DFT results

Task: estimate the LAK on r2SCAN geometries result for an O atom (bonded to 1 In, 1 Ga and 1 Zn; 2.70 Å from the defect) (the higher in coupling of 2 such) at an O vacancy holding one H (charge -1; as H on metal; the missing O was bonded to 1 In and 2 Ga; nearest metals Ga at 1.6 Å, Ga at 1.8 Å, In at 2.3 Å, Zn at 3.2 Å and Zn at 3.2 Å) in underdense amorphous InGaZnO₄ of density 4.75 g/cm³ (remark: such values missed their lab check; a learned potential made the glass; metals trap two of the electrons, and in HSE06 such forms are almost never as stable as charge +1).
Answer: ¹⁷O quadrupole coupling constant (C_Q) 4.82 MHz